Calculated properties

Task: estimate the HSE06 result for the complex formed by a La atom occupying a Zr lattice site and interstitial H in zirconium silicate (ZrSiO4) in I41/amd (charge +2, spin 1, about C1 symmetry, nucleus: Zr with 8 O at 2.05 to 2.31 Å, 8.31 Å from the atom with the most spin) (remark: the defect's images may have set the spin's place; the isotropic part is numerically unsure by about 3 MHz; the isotropic part lacks core polarization).
Answer: zirconium-91 principal hyperfine coupling (smallest in magnitude) 4.82 MHz, zirconium-91 principal hyperfine coupling (intermediate in magnitude) 5.29 MHz and largest-magnitude principal value of the ⁹¹Zr hyperfine tensor 5.71 MHz